Computed values

Q: What does the study of a molecule's splitting in DFT (r²SCAN, on a path from the gas that only a learned potential relaxed) give for the (101̄0) facet of LaNi₃In₂ (P6̄2m) (remark: on (10−10))?
A: The r2SCAN activation energy for H₂S dissociation from the gas phase is 0.00 eV.